Calculated properties

Compound & Symmetry & Method & Theoretical bandgap energy [eV] \\
\hline
PtSe$_{4}$Ti & P2/m, no. 10 & DFT (LDA) & 0.00 \\